BH₃* dissociating to BH₂* + H* on Ru(10-15) at 2.4 Me-amd/nm², 1.69 nm² cell, Me-amd: N,N'-dimethylacetamidinate by rev-vdW-DF2 (remark: this method missed its lab check on clean surfaces' barriers; the clean surface's cell may differ in width) → coverage-induced shift of the transition-state energy from its clean-surface value, both relative to the gas phase 0.25 eV
indium mononitride, silver on the indium site, chemical potentials referenced to the elemental phases by r2SCAN with HSE06 band edges (remark: an unsure finite-size correction; not checked against measurements) → formation energy for E_F in the middle of the band gap 4.33 eV, lowest-formation-energy charge state at midgap 1 e
amorphous InGaZn₄O₇ with an amorphous Al₂O₃ overlayer, O atom (bonded to 1 H at 0.99 Å and 2 Al at 1.78 to 1.85 Å; bonded to the added H; 2.4 Å into the amorphous Al2O3 from the interface) at an O vacancy with added H (charge +3; 2.6 Å into the amorphous Al2O3 from the interface) in a stack by HSE06 ΔSCF (remark: atoms' shifts narrowly missed their lab check; one small model of the interface; includes a wider rearrangement of the stack; atoms move off their sites; the passivant doesn't stay bonded at the defect) → O 1s BE shift vs. the same atom without the defect 2.52 eV
α-cristobalite SiO₂(101) with a single-silanol density of 4.9 nm⁻², band of the symmetric C-H stretch of CH3 bonded to N (6 modes per cell) at the reacting site after the step O-H* + Mo(NMe2)4 → O-Mo(NMe2)3* + HNMe2, 1.6 nm² per periodic cell by GGA-PBEsol (remark: not checked against measurements; the product may have lower forms) → infrared intensity per cell for polarization perpendicular to the surface 74 km/mol